Calculated properties

With DFT (r2SCAN), we obtain for simple cubic elemental antimony an average Fermi velocity of 16.52 10⁵ m/s.
Calculations on ordered ReS1.5Te0.5 (No. 156) with PBE+D3(BJ) yield a density of states within about 0.2 eV of the Fermi energy of 0.728 states/eV per atom, a spin polarization ratio near the Fermi energy of 16.15 % and a largest single-site spin moment (m_max) of 0.344 μB.